Calculated properties

We ran DFT-PBEsol on HfTi₄C₂N₃ (#160) and found that its near-Fermi-level density of states (DOS, window half-width ≈ 0.4 eV) is 0.327 states/eV per atom.